At the r²SCAN with half a core hole level, an O atom (neighbours Ga at 1.95 Å (which has 5 O), In at 2.06 Å (5 O), In at 2.10 Å (6 O)) in amorphous mixed oxide of indium, gallium and zinc in the atomic proportions 3:1:2 (quenched structure 1, no defects, broadening of 1 eV, energy axis shifted so the ZnO peak matches experiment) (remark: not checked against measurements; a learned potential made the glass) shows a peak cross-section of the O K-edge absorption (1st of 3 peaks) of 1.07 Mb, a peak cross-section of the O K-edge absorption (2nd of 3 peaks) of 0.87 Mb and a peak cross-section of the O K-edge absorption (3rd of 3 peaks) of 0.42 Mb.
At the r²SCAN+rVV10 level, polar orthorhombic (Pca21) Hf0.5Zr0.5O2 with Ti on 6.25% of the cation sites ((111)-oriented film at +2% epitaxial strain, biaxial, one Hf15Zr15Ti2O64 special quasirandom structure, uniform switching through the Pbcm phase, oxygen ions passing through the cation planes) (remark: not checked against measurements) shows a switching barrier of 158.8 meV per formula unit, an energy of the reversed state relative to the start, with the dopants left in place of 3.8 meV per formula unit, a spontaneous polarization (half the charge switched along c) of 73.9 μC/cm² and a spontaneous polarization (normal to the film) of 42.2 μC/cm².
At the optB88-vdW//rev-vdW-DF2 level, cyclo[C(CH2CH3)(SiCl)CHCHCHCH] adsorbate on the Si-terminated (111) surface of NiSi2 (remark: the same calculation in rev-vdW-DF2 missed its lab check) shows a formation energy (against CH4(g), SiH4(g), HCl(g) and H2(g)) of 5.03 eV.
At the DFT-LDA level, layered hexagonal (held flat) AlN with Lu on 16.7% of the cation sites (stress-free, one quasi-random Al40Lu8N48 cell) (remark: the same calculation in HSE06 missed its lab check) shows a theoretical band gap (counting any defect levels) of 2.20 eV.
According to r²SCAN+rVV10, a C atom (bonded to 3 H and Al) of intact adsorbed AlMe2Cl on clean β-Si3N4(0001) surface (surface coverage 0.67 nm⁻²) (remark: the surface is metastable, as it has a lower form; at best metastable, as a reacted form is lower) has a bond length C-H of 1.09 Å, a bond length C-Al of 1.92 Å and a height above the adsorbate-free surface's top heavy atom of 2.8 Å.
At the HSE06 hybrid DFT level, Ba-substituted polar orthorhombic Hf0.5Zr0.5O2 with Ba on 6.25% of cation sites and 3.12% of the O sites vacant to compensate it (mechanically free, single Hf15Zr15Ba2O62 SQS, monodomain, long axis as 1, polarization as 3, sign of P taken from the fluorite reference) (remark: not checked against measurements) shows an elastic constant C11 of 321 GPa, an elastic constant C22 of 332 GPa, an elastic constant C33 of 348 GPa, an elastic constant C23 of 105 GPa, an elastic constant C13 of 90 GPa and an elastic constant C12 of 112 GPa.
At the rev-vdW-DF2//r²SCAN+rVV10 level, SiH2 adsorbed at the fluorinated (0001) face of α-Al2O3, 15.3 bridging F per square nanometre (intact molecule, surface coverage 0.73 nm^-2) (remark: not checked against measurements; at best metastable, as a reacted form is lower in r2SCAN+rVV10) shows an adsorption energy (negative if bound) of -0.26 eV.
At the r²SCAN+rVV10//rev-vdW-DF2 level, IrO(CH2CHCH2)* → Ir(CH2CHCH2)* + O* on Ir(211) (remark: the same calculation in rev-vdW-DF2 missed its lab check; the barrier may be too low, as DFT didn't follow the whole path) shows an activation barrier from the adsorbed reactant of 0.50 eV.
At the HSE06 (relaxed in HSE06) level, oxygen interstitial (O_i) in low-density amorphous InGaZnO4, density 5.53 g/cc (at a site where it rests at charge 0 as a peroxide ion, with O bonded to Zn at 2.00 Å, Ga at 2.05 Å, In at 2.38 Å, and O bonded to Zn at 1.97 Å, Zn at 2.11 Å) (remark: a learned potential made the glass; not checked against measurements, and a related check on crystals missed; one site in one model; includes a lasting rearrangement of the glass) shows an effective correlation energy U of -0.71 eV.
At the r2SCAN meta-GGA level, an O atom (bonded to 2 In and 2 Zn; 3.24 Å from the defect) at interstitial H (charge +1; as a hydroxyl; nearest metals Zn at 2.4 Å, Ga at 2.5 Å, Zn at 2.7 Å, Zn at 2.7 Å and Zn at 2.7 Å) in amorphous mixed oxide of indium, gallium and zinc in the atomic proportions 1:1:4 (remark: such values missed their lab check; a learned potential made the glass; includes a lasting rearrangement of the glass) shows a quadrupole coupling C_Q of ¹⁷O of -2.28 MHz and a field-gradient asymmetry η of 0.24.
At the ωB97M-V//ωB97X-D3(BJ) level, the dissociation of an isolated InH2(NH2) molecule into InH(NH2) and H⁻ upon capture of a free electron (remark: not checked against measurements) shows a thermochemical threshold energy at 0 K of 2.33 eV.
At the HSE06 ΔSCF on r²SCAN geometries level, the O atom (of those within 4 Å) whose 1s level changes most at an O vacancy holding one H (charge +1) in amorphous mixed oxide of indium, gallium and zinc in the atomic proportions 5:1:6 (remark: not checked against measurements; a learned potential made the glass; without the cell's charged background, about 0.2 eV higher per unit of positive charge; some sites include a lasting rearrangement of the glass) shows a core-level O 1s binding-energy shift (relative to its element's mean in the defect-free film, mean over 12 sites) of 0.12 eV, a core-level O 1s binding-energy shift (relative to its element's mean in the defect-free film, lowest of 12 sites) of -0.68 eV and a core-level O 1s binding-energy shift (relative to its element's mean in the defect-free film, highest of 12 sites) of 0.84 eV.
At the HISS + one-dimensional multiphonon theory with HSE06 coupling level, Al on Si's site in HfSiO4 (I41/amd) (net spin 2 μB at charge +1 and 1 μB at charge 0) (remark: the same atoms are lower as another defect; from an extrapolated curve; near or past the s-wave limit, so it only shows fast capture; such values missed their lab check badly, and real capture can be far faster) shows a direct multiphonon capture cross-section at 300 K (hole capture at charge 0) of 1.9e-15 cm².
At the harmonic transition-state theory on RPBE//rev-vdW-DF2 level, the reaction NbH3(cyclo[CCHCHCHCH])(Cp)* → NbH3(Cp)* + cyclo[CCHCHCHCH]* on Si-terminated NbSi2(10-12) shows a log10 of the forward rate constant in s⁻¹ (200 °C) of 4.1, a log10 of the forward rate constant in s⁻¹ (300 °C) of 5.9 and a log10 of the forward rate constant in s⁻¹ (400 °C) of 7.1.
According to rev-vdW-DF2//r²SCAN+rVV10, the reaction Ru(tmm)(CO)3 → Ru(tmm)(CO)2* + CO* (Ru(tmm)(CO)3 = tricarbonyl(trimethylenemethane)ruthenium) at a full inhibitor layer of trimethoxy(propyl)silane (bound by Si(nPr)(OMe)3 → SiC5H13O2* + CH3O*; 1.7 per nm²), less one molecule per cell, on clean TiN(100) (slab cell with a surface area of 1.78 nm²) (remark: not checked against measurements) has a transition-state energy (relative to the separated reactants) of -0.25 eV, an activation barrier (from the adsorbed state) of 0.92 eV, a shift of the transition-state energy by the inhibitor (inhibited less uninhibited surface, each at its best site) of 0.05 eV and a reaction energy (from the separated reactants to the adsorbed products) of -0.44 eV.
At the RPBE//rev-vdW-DF2 level, the reaction cyclo[CH2CH2CH2CH2CH2]* → cyclo[CH2CH2CH2CH2CH]* + H* on Mo/N-terminated β-Mo2N(001) (remark: not checked against measurements) shows a reaction energy (each species adsorbed separately) of 0.20 eV.
According to rev-vdW-DF2, Ta(NH2)I2* → Ta(NH2)I* + I* on the N-terminated ε-TaN(10-11) surface (remark: this method puts whole depositions too far uphill) has a reaction energy (each species adsorbed separately) of -0.53 eV.
According to LAK + Boltzmann transport with a constant relaxation time, Hf3Ni4Ge4 (Immm) (r2SCAN structure, axes a < b < c) (remark: the same calculation in r2SCAN missed its lab check on Hall coefficients for a constant mean free path; so anisotropic that a polycrystal's value can lie far from the mean) has an ordinary weak-field Hall coefficient at 295 K (negative if electron-like) (field along a) of 42.6 ×10⁻¹⁰ m³/C, an ordinary weak-field Hall coefficient at 295 K (negative if electron-like) (field along b) of -0.325 ×10⁻¹⁰ m³/C, an ordinary weak-field Hall coefficient at 295 K (negative if electron-like) (field along c) of 51.6 ×10⁻¹⁰ m³/C and an ordinary weak-field Hall coefficient at 295 K (negative if electron-like) (averaged over directions) of 31.3 ×10⁻¹⁰ m³/C.
According to r²SCAN+rVV10 with PBEsol's Born charges and ε∞, rutile TiO2 with 1 Ti replaced by Mg and 1 oxygen vacancy in a supercell of 8 formula units (lowest-energy arrangement considered, 0% biaxial epitaxial strain, (110) film, space group Cm, ideal rutile axes ordered a ≤ b, single-domain state at 0 K with strain held fixed) (remark: this method missed its lab check; for one orientation of the dopants; the cell is polar, so this may be a frozen ferroelectric's response; undoped rutile TiO2 comes out much too soft) has a mean static permittivity of 78.9, a static permittivity normal to the film of 69.2, a static permittivity along a of 69.2, a static permittivity along b of 69.2 and a static permittivity along c of 98.3.
According to rev-vdW-DF2, the band of the umbrella of CH3 bonded to Si (3 modes per cell) at the reacting site after the step O-H* + SiMe3(NMe2) → O-SiMe3* + HNMe2 on OH-terminated monoclinic HfO2(001) (7.6 bridging OH nm⁻²) (A_cell = 1.1 nm²) (remark: not checked against measurements; the product may have lower forms) has an infrared intensity (per cell, field normal to the surface) of 17 km/mol.
At the r2SCAN meta-GGA level, Mg2Ir5AlB2 (P4/mbm) (r2SCAN structure) shows a product ρλ of resistivity and mean free path (constant mean free path, along a) of 21.5 ×10⁻¹⁶ Ω m², a product ρλ of resistivity and mean free path (constant mean free path, along c) of 9.53 ×10⁻¹⁶ Ω m² and a product ρλ of resistivity and mean free path (constant mean free path, from the conductivity's mean over directions) of 15.1 ×10⁻¹⁶ Ω m².
According to HSE06 hybrid DFT, a missing In atom in bixbyite indium oxide (Ia-3) (charge +1, spin 1, on the In site with 6 O at a mean 2.19 Å, about C1 symmetry, nucleus: O with 3 In at 2.17 to 2.29 Å, with the most spin) (remark: a lower, rearranged state exists; the state is in doubt) has an isotropic ¹⁷O hyperfine coupling a of -24.0 MHz, an axial ¹⁷O hyperfine coupling b (A∥ = a + 2b) of -65.3 MHz, a quadrupole coupling eQVzz/h of ¹⁷O of -14.5 MHz, a field-gradient asymmetry η of 0.19, a net spin on the atom (in its Voronoi cell) of 0.910 electrons and a net s spin on the atom (in its PAW sphere) of 0.013 electrons.
At the ωB97X-D3(BJ) level, gaseous WSF2⁻ (doublet, anion of: difluorosulfidotungsten) shows a W-S distance of 2.139 Å, a W-F distance (center to ligand) of 1.905 Å, a F-W-F angle of 108 degrees and a F-W-S angle of 126 degrees.
According to one-shot HSE06 on r²SCAN+rVV10 orbitals and geometries, a free-standing rutile (P42/mnm) SnO2(110) slab with 4 cation layers (lateral cell dimensions optimized, as-cut areas used, no adsorbates) (remark: not checked against measurements; a one-shot gap may be too wide; the k-mesh can miss a band edge) has an electron affinity (mean of both faces) of 6.21 eV and a theoretical band gap (counting any surface states) of 2.53 eV.